Calculated properties

When Al4Ge3SiTe4 (R-3m, no. 166) is calculated with r2SCAN+rVV10, the K_0 is 31 GPa.

When Nb5Se8 (P63/mmc, no. 194) is calculated with r2SCAN+rVV10, the K_0 is 82 GPa.